First-principles data

crystal & method & ΔZPE_ads [eV] & adsorbate net charge from Bader charge analysis [e] & ΔΦ_ads at an area of 1.29 nm² per adsorbate [eV] & maximum harmonic vibrational wavenumber of the adsorbate [cm⁻¹] \\
\hline
ZnF2 adsorbed on Pt(111) & rev-vdW-DF2 & 0 & -0.20 & 0.79 & 605 \\